Formula	Symmetry	System	Functional	Remark	Engineering tensile strain at peak stress [%]
NiSi	Pnma	MnP-type structure, axes b < a < c, in tension along [110], other stresses relaxed	RPBE	not checked against measurements; not well converged with the k-mesh, so an early peak may not be real	15
BN	F-43m	in tension along [100], other stresses relaxed	PBEsol	not checked against measurements; in r2SCAN an instability sets in before the peak	45